Task: estimate the DFT-PBE result for CdMn₃Te₄ in No. 164 (pressure: 1.5 GPa).
Answer: highest spin magnetic moment among all atomic sites 3.953 μ_B

Task: estimate the PBE+D3 result for MgZn₄CdS₆ in No. 5.
Answer: conduction-band effective mass 0.18 m0